Calculated properties

[PET-OMat-S (machine-learned potential)] K2OsRuO6 in R-3m: elastic constant C44 = 86.40 GPa, highest zone-centre vibration of the computed cell = 648.2 cm⁻¹, Poisson's ratio (Hill average) = 0.266, longitudinal speed of sound in a polycrystal = 6.471 km/s, transverse speed of sound in a polycrystal = 3.654 km/s, elastic Debye temperature = 526.7 K
[SG4] Ga2S2Te in I41md: elastic constant C44 = 20.94 GPa, Poisson's ratio (Hill average) = 0.201, longitudinal speed of sound in a polycrystal = 3.459 km/s, transverse speed of sound in a polycrystal = 2.116 km/s, elastic Debye temperature = 238.2 K
[MACE-MPA-0 (machine-learned potential)] Ti4CrN5 in I4/mmm (remark: not the ground state): elastic constant C44 = 104.0 GPa, Poisson's ratio (Hill average) = 0.259, longitudinal speed of sound in a polycrystal = 8.773 km/s, transverse speed of sound in a polycrystal = 5.005 km/s, elastic Debye temperature = 785.1 K
[PET-OMat-S (machine-learned potential)] CuNi2GeO6 in R3: elastic constant C44 = 72.99 GPa, Poisson's ratio (Hill average) = 0.306, longitudinal speed of sound in a polycrystal = 6.824 km/s, transverse speed of sound in a polycrystal = 3.610 km/s, elastic Debye temperature = 560.7 K
[PET-OMat-S (machine-learned potential)] BaYZn2Ge2 in P-3m1: elastic constant C44 = 35.44 GPa, Poisson's ratio (Hill average) = 0.214, longitudinal speed of sound in a polycrystal = 4.234 km/s, transverse speed of sound in a polycrystal = 2.554 km/s, elastic Debye temperature = 290.9 K
[MACE-MPA-0 (machine-learned potential)] hafnium germanate in I41/amd: elastic constant C44 = 74.18 GPa, highest zone-centre vibration of the computed cell = 867.2 cm⁻¹, Poisson's ratio (Hill average) = 0.329, longitudinal speed of sound in a polycrystal = 6.399 km/s, transverse speed of sound in a polycrystal = 3.232 km/s, elastic Debye temperature = 473.1 K
[PET-OMat-S (machine-learned potential)] HfNbCS in P-6m2: elastic constant C44 = 134.4 GPa, Poisson's ratio (Hill average) = 0.238, longitudinal speed of sound in a polycrystal = 6.107 km/s, transverse speed of sound in a polycrystal = 3.583 km/s, elastic Debye temperature = 485.8 K
[SevenNet-0 (machine-learned potential)] Li3Hg2In3S8 in P-4: elastic constant C44 = 21.60 GPa, highest zone-centre vibration of the computed cell = 332.5 cm⁻¹, Poisson's ratio (Hill average) = 0.320, longitudinal speed of sound in a polycrystal = 3.547 km/s, transverse speed of sound in a polycrystal = 1.826 km/s, elastic Debye temperature = 210.2 K
[PET-OMat-S (machine-learned potential)] Y3RhPd2Sn3 in P-62m: elastic constant C44 = 57.75 GPa, Poisson's ratio (Hill average) = 0.332, longitudinal speed of sound in a polycrystal = 4.245 km/s, transverse speed of sound in a polycrystal = 2.129 km/s, elastic Debye temperature = 255.0 K
[DFT (PBEsol)] AgHg2GaSe4 in I-42m: elastic constant C44 = 22.96 GPa, Poisson's ratio (Hill average) = 0.367, longitudinal speed of sound in a polycrystal = 3.328 km/s, transverse speed of sound in a polycrystal = 1.527 km/s, elastic Debye temperature = 171.7 K
[MEAM (force field)] Fe2Al in P-3m1: elastic constant C44 = 45.20 GPa, Poisson's ratio (Hill average) = 0.311, longitudinal speed of sound in a polycrystal = 5.865 km/s, transverse speed of sound in a polycrystal = 3.073 km/s, elastic Debye temperature = 442.5 K
[r2SCAN meta-GGA] ordered Ba0.5Sr0.5Se0.75Te0.25 in I4/mmm: elastic constant C44 = 17.46 GPa, energy of mixing from Ba4Se3Te and Sr4Se3Te in the I4/mmm structure = 37.59 meV/atom, Poisson's ratio (Hill average) = 0.244, longitudinal speed of sound in a polycrystal = 3.857 km/s, transverse speed of sound in a polycrystal = 2.244 km/s, elastic Debye temperature = 224.6 K